First-principles data

With DFT-r2SCAN, we obtain for Ga3AlAs4 (space group Amm2) (under an applied pressure of 8 GPa) a softest optical mode frequency at q = 0 (negative if unstable) of 54.00 cm-1.
Calculations on Al3As2Sb (space group P3m1) with PET-OMAD-S (machine-learned potential) yield a softest optical mode frequency at q = 0 (negative if unstable) of 53.12 cm-1.
Calculations on CdCl2 (space group R-3m) (uniaxial strain ε = -0.75% along [1-100]) with PET-OMat-S+D3(BJ) (machine-learned potential) yield a softest optical mode frequency at q = 0 (negative if unstable) of 123.3 cm-1.
With PET-OMAD-S (machine-learned potential), we obtain for MgGeN2 (space group R3m) (biaxially strained by -1% in the (0001) plane) a softest optical mode frequency at q = 0 (negative if unstable) of 105.2 cm-1.
Calculations on MoPdGe (space group P-62m) with PET-OMAD-S (machine-learned potential) yield a softest optical mode frequency at q = 0 (negative if unstable) of 116.4 cm-1.
With DFT-PBEsol, we obtain for CdZn3S3Se (space group R3m) a softest optical mode frequency at q = 0 (negative if unstable) of 60.63 cm-1, a relative permittivity εr (electronic contribution, averaged over directions) of 6.505 and a direction-averaged n(0) of 2.550.
Calculations on GeAl2 (space group P-3m1) with PET-MAD-S 1.6 (machine-learned potential) yield a softest optical mode frequency at q = 0 (negative if unstable) of 56.32 cm-1.
With DFT (LDA), we obtain for Ge2BiSbTe5 (space group R3m) a softest optical mode frequency at q = 0 (negative if unstable) of 28.56 cm-1.
With DFT-PBEsol, we obtain for zincblende HgTe (uniaxial strain ε = +0.8% along [001]) a softest optical mode frequency at q = 0 (negative if unstable) of 108.6 cm-1.
Calculations on zincite (ZnO) with SevenNet-l3i5 (machine-learned potential) yield a softest optical mode frequency at q = 0 (negative if unstable) of 91.18 cm-1.
With CHGNet 0.3.0 (machine-learned potential), we obtain for a free-standing 2D crystal of Sc2SeTe2 a softest optical mode frequency at q = 0 (negative if unstable) of 38.15 cm-1.
With DFT-PBEsol, we obtain for SnSe2 (space group P4_2/mnm) a softest optical mode frequency at q = 0 (negative if unstable) of -72.63 cm-1.
With DFT-PBE, we obtain for trigonal BaSi2 (space group P-3m1) (biaxially strained by -4.5% in the (0001) plane) a softest optical mode frequency at q = 0 (negative if unstable) of 135.2 cm-1.
With PET-OMAD-S+D3(BJ) (machine-learned potential), we obtain for B3Al4NAs6 (space group R3m) a softest optical mode frequency at q = 0 (negative if unstable) of 29.64 cm-1.
Calculations on InAlPSb (space group R3m) (biaxially strained by +1% in the (0001) plane) with DFT (LDA) yield a softest optical mode frequency at q = 0 (negative if unstable) of 52.15 cm-1.
With MACE-MPA-0 (machine-learned potential), we obtain for Si2N2O (space group Cmc21) a softest optical mode frequency at q = 0 (negative if unstable) of 164.9 cm-1.